First-principles data

With r²SCAN, we obtain for Ni2LaGeP [P4/nmm] a resistivity–mean free path product along the worst axis of 20.2 ×10⁻¹⁶ Ω m².

With r²SCAN, we obtain for YbIrF7 [P21] a nearest-neighbour Ir–F distance of 1.91 Å and a nearest-neighbour Yb–F distance of 2.12 Å.

With r²SCAN, we obtain for DyMg2Cu9 [P63/mmc] a dysprosium 5d occupation number per atom of 2.5, an occupied Dy 5d band center relative to the Fermi level of -2.86 eV, a copper 3d occupation number per atom of 9.8 and an occupied Cu 3d band center relative to the Fermi level of -3.21 eV.

Calculations on Ta4Nb2C3P3 [C2/c] with r²SCAN yield a Fermi-level DOS projected onto Ta 5d orbitals (per eV per Ta atom) of 0.43, a Fermi-level DOS projected onto Nb 4d orbitals (per eV per Nb atom) of 0.56, a Fermi-level DOS projected onto C 2p orbitals (per eV per C atom) of 0.083 and a Fermi-level DOS projected onto P 3p orbitals (per eV per P atom) of 0.13.